Computed values

(211)-oriented Tl$_{4}$MoO$_{5}$ surface [P2$_{1}$3]
functional: r²SCAN
remark: perhaps lowered by a distortion
surface energy γ: 0.14 J/m²

CsIn$_{2}$Te$_{4}$ [P$\bar{1}$]
functional: r²SCAN+rVV10
formation energy with respect to competing phases: 59 meV per atom

GeO$_{2}$ [I$\bar{4}$2d], ion: H, by: interstitial, directions: 3
functional: HSE06 (on a learned potential's structures, which DFT didn't relax again where its forces were small, with any size correction from that potential's own relaxations, and in HSE06's lattice)
E$_{m}$ (H_i, 3D, HSE06): 0.37 eV

HgZn$_{3}$P$_{8}$ [Pc]
functional: HSE
calculated band gap E$_{g}$: 1.35 eV

BeB$_{12}$H$_{12}$ [I4/mcm]
functional: r²SCAN
G: 5 GPa
Young modulus: 12 GPa

(031)-oriented CuZn$_{2}$O$_{3}$ surface [Imm2]
functional: r²SCAN
remark: may be polar
surface energy γ: 1.14 J/m²

Pt2GaGe [P21/c], (010) surface
functional: the study of adsorption in BEEF-vdW (on RPBE's structures)
σ$_{BEEF}$-vdW(ΔE$_{ads}$(O)): 0.39 eV
BEEF-vdW uncertainty in the adsorption energy of CO: 0.18 eV
BEEF-vdW ensemble spread of the difference between the O* and CO* binding energies: 0.54 eV

MnGa2O4 [Fd-3m], (100) surface, slab: large
functional: the study of adsorption in HSE06+D4 (starting from r²SCAN's structures)
E$_{ads}$ of CO (HSE06+D4): -0.62 eV